Formula, Case, Method, Remark, Electron work function (EWF) with adsorbate [eV]
Mo(110) surface with a 1/2 ML (2×1) oxygen overlayer in threefold sites, "intact adsorbed hexafluorobutadiene, at a coverage of 0.89/nm²", r2SCAN on r2SCAN+rVV10 geometries, a bond of the surface opens, 5.55
clean Ir(111), "intact adsorbed C2H4, at a coverage of 0.98/nm²", r2SCAN on r2SCAN+rVV10 geometries, -, 5.15
bare NiAl(110), "intact adsorbed WCl5, coverage 1.08 per nm²", r2SCAN on r2SCAN+rVV10 geometries, -, 5.70
clean Ru(0001), "reacted SF6 (split into F3S (on Ru) and 3 × F (on Ru)), at a coverage of 0.99/nm²", r2SCAN on r2SCAN+rVV10 geometries, other products may be lower, 5.38
clean Cu(100), "reacted SiH4 (split into SiH2 (on Cu) and 2 × H (on Cu)), at a coverage of 0.99/nm²", r2SCAN on r2SCAN+rVV10 geometries, other products may be lower, 4.59
bare Co(0001), "reacted W(CO)6 (split into C5O5W (on Co) and CO (on Co)), coverage 1.19 per nm²", r2SCAN on r2SCAN+rVV10 geometries, other products may be lower, 5.46
clean RuAl(110), "reacted Cr(CO)6 (split into C5CrO5 (on Al and Ru) and CO (on Al and Ru)), at a coverage of 1.00/nm²", r2SCAN on r2SCAN+rVV10 geometries, other products may be lower, 5.72
bare Rh(111), "intact adsorbed HCHO, coverage 1.01 per nm²", r2SCAN on r2SCAN+rVV10 geometries, -, 4.98